Computed values

1. hydroxylated monoclinic HfO2(-111), with 2.3 terminal OH and 2.3 bridging OH per nm², C atom (bonded to 3 H and C) of intact adsorbed Si(nPr)Cl3, coverage 0.76 per nm²: HSE06 ΔSCF on r2SCAN+rVV10 geometries (remark: its lab check passed, but had no case like this; at best metastable, as a reacted form is lower) core-level C 1s binding energy (from the vacuum level of the adsorbate-free surface, calibrated to one measured line) 289.95 eV
2. anatase TiO2 co-doped with 2 Ga and 1 Mo on Ti sites per 8 formula units, lowest arrangement found, stress-free, space group Cm, the ideal anatase cell's axes a ≤ b: r2SCAN+rVV10 (remark: not checked against measurements; includes local shifts around the defects) mean polar displacement of Ti along a 0.000 Å, mean polar displacement of Ti along b 0.007 Å, mean polar displacement of Ti along c 0.024 Å, ionic polarization from formal charges 1.9 μC/cm²
3. AlH(CH3)2 + CH3OH → Al(CH3O)(CH3)2 + H2 protolysis transition state in the gas phase, singlet path: ωB97X-D3(BJ) Al-H distance (breaking bond) 1.80 Å, Al-H Mayer bond order (breaking bond) 0.51, H-O distance (breaking bond) 1.23 Å, H-O Mayer bond order (breaking bond) 0.40, Al-O distance (forming bond) 1.87 Å, Al-O Mayer bond order (forming bond) 0.64
4. Ba1 Cu8 P4 [I4/m], r2SCAN structure: r2SCAN + SOC + Boltzmann transport with a constant mean free path (remark: not checked against measurements) transverse orbital magnetoresistance Δρ/ρ (averaged over three axes, with field times mean free path at 100 T nm) 2.1 %, transverse orbital magnetoresistance Δρ/ρ (averaged over three axes, with field times mean free path at 1000 T nm) 48 %, longitudinal orbital magnetoresistance Δρ/ρ (averaged over three axes, with field times mean free path at 100 T nm) 1.0 %, longitudinal orbital magnetoresistance Δρ/ρ (averaged over three axes, with field times mean free path at 1000 T nm) 21 %
5. splitting of a free PS2 molecule into neutral PS and S fragments: r2SCAN-D4//ωB97X-D3(BJ) (remark: not checked against measurements) bond dissociation energy at 0 K 3.52 eV
6. Si_i in amorphous Ta4N5, relaxed from the largest voids, mean over sites: RPBE on r2SCAN geometries (remark: the same calculation in r2SCAN missed its lab check; a learned potential made the glass; the glass settled further at some sites; single hops understate the barrier to diffusion) barrier of the easiest single hop 1.07 eV, solution energy at the easiest hop's saddle (against bulk Si) 1.70 eV
7. monoclinic ZrO2(-111), hydroxylated (4.5 bridging OH per nm²), reaction Ru(EtCp)2 → Ru(EtCp)* + EtCp* (Ru(EtCp)2 = bis(ethylcyclopentadienyl)ruthenium), 1.33 nm² cell: rev-vdW-DF2//r2SCAN+rVV10 (remark: r2SCAN+rVV10 missed its lab check on barriers; the saddle may be that of another motion) activation barrier (from the adsorbed state) 2.47 eV, transition-state energy (relative to the separated reactants) 1.60 eV
8. reaction MoCp(CO)3* → Mo(CO)3* + (Cp)* on Mo(110): RPBE//rev-vdW-DF2 (remark: DFT didn't follow the whole path) activation barrier from the adsorbed reactant 2.91 eV
9. AlH(CH3)2* → AlH(CH3)* + CH3* on acac-precovered, Al-terminated θ-CuAl2(001) (2.2 acac/nm²), 1.83 nm² cell, acac: acetylacetonate: optB88-vdW//rev-vdW-DF2 (remark: this method puts whole depositions too far uphill; the surface itself rearranges; the layer rearranges into a lower form than its reference; the layer rearranges into a higher form than its reference, and a lower one may exist; the layer has a lower arrangement that the search missed) reaction energy (each species adsorbed separately) -0.52 eV
10. gas-phase proton-transfer reaction RhH(CO)4 + N2H4 → Rh(NH2NH)(CO)4 + H2: ωB97X-D3(BJ) H-H distance (new bond in the second product) 0.76 Å, H-H Mayer bond order (new bond in the second product) 1.00
11. 2H-WSe2 [P63/mmc], Ge_W: HSE06 transition level above valence band (-1/-2) 0.92 eV, transition level below conduction band (-1/-2) 0.59 eV
12. unsupported 8-cation-layer (110) slab cleaved from ferroelectric o-Hf0.5Zr0.5O2 (Pca21), polar axis c, Hf and Zr in alternate planes, with 1 × (O replaced by NH) on each face per 37 Å² cell: r2SCAN+rVV10 (remark: not checked against measurements) change from the bulk in the spacing between cation layers 1 and 2 (counted from the surface, mean of both faces) -15.6 %, change from the bulk in the spacing between cation layers 2 and 3 (counted from the surface, mean of both faces) 7.0 %, change from the bulk in the spacing between cation layers 3 and 4 (counted from the surface, mean of both faces) -5.0 %, change from the bulk in the spacing between cation layers 4 and 5 (counted from the surface, mean of both faces) 2.9 %
13. a-InGaZnO4, O atom (neighbours Ga at 1.90 Å (which has 4 O), Ga at 2.06 Å (5 O), In at 2.32 Å (5 O), In at 2.32 Å (5 O); 2.76 Å from the defect) at an O vacancy holding one H (charge +1; as H on metal; the missing O was bonded to 3 In and 1 Zn; nearest metals Zn at 1.8 Å, In at 2.1 Å, In at 2.4 Å, In at 2.5 Å and Ga at 3.6 Å): r2SCAN ΔSCF (remark: not checked against measurements; a learned potential made the glass; without the cell's charged background, about 0.2 eV higher per unit of positive charge) core-level O 1s binding-energy shift (relative to its element's mean in the defect-free film) 0.42 eV
14. tetragonal (P42/nmc) ZrO2 doped with 12.5 at.% Ti (cation basis), clamped to the polar phase's (001) plane at -2% biaxial strain, in its own lowest orientation, one quasi-random Zr28Ti4O64 cell: r2SCAN+rVV10 effective coordination number of Ti 4.9, mean bond length of Ti 1.913 Å, effective coordination number of Zr 6.7, mean bond length of Zr 2.133 Å, effective coordination number of O 3.2, mean bond length of O 2.099 Å
15. a-In–Ga–Zn–O with cation ratio In:Ga:Zn = 2:1:1, Zn atom (bonded to 5 O at 2.01 to 2.13 Å), defect-free, quenched sample 1: r²SCAN (remark: such values missed their lab check; a learned potential made the glass) quadrupole coupling C_Q of ⁶⁷Zn -12.4 MHz, field-gradient asymmetry η 0.66
16. Al2 O3 [R-3c], shear displacement of 1/3[2-1-10] across the (01-12) slip plane, between atomic planes 1.35 Å apart: r²SCAN (remark: not checked against measurements; a relaxation didn't converge; the crystal came apart on this path, so it's no barrier to slip) unstable stacking fault energy (relaxed only along the normal) 4649 mJ/m², fraction of the slip at the energy's maximum (relaxed only along the normal) 0.44, greatest restoring stress (relaxed only along the normal) 43.59 GPa
17. a-In–Ga–Zn–O with cation ratio In:Ga:Zn = 1:3:2, O atom (neighbours Ga at 1.83 Å (which has 4 O), Ga at 1.84 Å (4 O)), defect-free, quenched sample 3: r2SCAN ΔSCF (remark: not checked against measurements; a learned potential made the glass) core-level O 1s binding-energy shift (relative to its element's mean in the defect-free film) -0.36 eV
18. t-phase Hf0.5Zr0.5O2 (space group P42/nmc), clamped to the polar phase's (111) plane at -1% biaxial strain, in its own lowest orientation, one quasi-random Hf16Zr16O64 cell: r2SCAN+rVV10 effective coordination number of Hf 6.6, mean bond length of Hf 2.138 Å, effective coordination number of Zr 6.7, mean bond length of Zr 2.151 Å, effective coordination number of O 3.3, mean bond length of O 2.144 Å
19. Gd-doped wurtzite Al0.83Sc0.17N with Gd on 2.08% of cation sites, stress-free, one quasi-random Al39Sc8GdN48 cell, single domain: r2SCAN+rVV10 (remark: not checked against measurements) piezoelectric constant e33 1.93 C/m², piezoelectric constant e31 -0.67 C/m², piezoelectric constant e15 -0.32 C/m², piezoelectric constant e31,f of a clamped film -1.53 C/m²
20. an isolated pair of neutral N and La atoms, lowest electronic state found, relative to the separate atoms: scalar-relativistic MP2 (remark: not checked against measurements) interaction energy (0.2 Å apart) 7228.0 eV, interaction energy (0.25 Å apart) 4444.3 eV, interaction energy (0.3 Å apart) 2929.2 eV, interaction energy (0.35 Å apart) 2038.6 eV, interaction energy (0.4 Å apart) 1460.3 eV, interaction energy (0.45 Å apart) 1059.5 eV
21. clean (0001) surface of cobalt, reaction Ru(EtCp)2 → C14H17Ru* + H* (by C-H scission; Ru(EtCp)2 = bis(ethylcyclopentadienyl)ruthenium) at a full inhibitor layer of acetylacetone (enol) (bound by Hacac → C5H7O2* + ½ H2; 2.7 per nm²), less one molecule per cell,, 1.47 nm² cell, gas at 10 Pa: transition-state theory on r2SCAN+rVV10 (remark: not checked against measurements; an unconfirmed saddle; the inhibitors move aside, over an unknown barrier; with estimated vibrations) Arrhenius activation energy of the reaction from the adsorbed state (250 °C) 0.63 eV, log10 of the prefactor of the reaction from the adsorbed state in s⁻¹ (250 °C) 13.1, log10 of the rate constant of the reaction from the adsorbed state in s⁻¹ (250 °C) 7.1, log10 of the reverse rate constant in s⁻¹ (250 °C) 6.9, log10 of the reaction probability per collision (250 °C) -2.5
22. amorphous HfO2 between TiN(001) electrodes with 5.2 more O per nm², O atom (bonded to 1 Ti at 1.80 Å and 2 Hf at 2.10 to 2.50 Å; 2.8 Å from the defect's centre; 1.9 Å into the amorphous HfO2 from the electrode's outer plane) at O on N's site (in the electrode's outer plane) in a stack: r²SCAN (remark: one small model of the interface; the stack has a lower, rebuilt form) Bader charge of O (ground state) -1.19 e, gain of electrons on the atom with a core hole (in the bands within about 1 eV of the Fermi level) 0.00
23. Al vacancy on Al/Cu-terminated D513 Cu2Al3(10-10), ideal cut, lowest-energy termination: r²SCAN (remark: not checked against measurements; its lowest form is Cu vacancy plus Cu on Al's site; a lower form of the defect may exist; this ideal face wouldn't be stable in equilibrium) Vineyard attempt frequency (along [010]) 60 THz, magnitude of the saddle's imaginary frequency (along [010]) 2.9 THz
24. amorphous Si2N2O surface terminated with 1.7 NH2, 3.4 OH and 3.4 NH groups per nm², reaction NH2* + aniline → NHPh* + NH3, 1.18 nm² cell, gas at 10 Pa: transition-state theory on rev-vdW-DF2//r2SCAN+rVV10 (remark: not checked against measurements; its edge-sharing tetrahedra may be unusually reactive; one patch of a glass that a learned potential made; the slab has a lower form) Arrhenius activation energy of desorption of the gaseous product (250 °C) 0.26 eV, log10 of the rate constant of desorption of the gaseous product in s⁻¹ (250 °C) 12.3